monoclinic thorium dicarbide / rev-vdW-DF2 / enthalpy of formation: -0.33 eV atom⁻¹ [measured: formation enthalpy -122.2 kJ/mol, or -0.4222 eV/atom (monoclinic, 298 K)]
lanthanum vanadate [#14] / r²SCAN+D3 / enthalpy of formation: -3.29 eV atom⁻¹